Calculated properties

- stibnite Sb<sub>2</sub>S<sub>3</sub>, N at an interstitial site: r2SCAN+rVV10 (remark: the spin is unsure; a lower state may be missing) local moment on the N atom (charge +4, in its PAW sphere) 0.20 μB, local moment on the N atom (charge 0, in its PAW sphere) 0.21 μB